| Formula | Space group | Theory | Remark | Highest zone-center phonon frequency [cm⁻¹] |
|---|---|---|---|---|
| tetragonal NiBiIn₄ | P4/mmm | BEEF-vdW | without LO-TO splitting | 151 |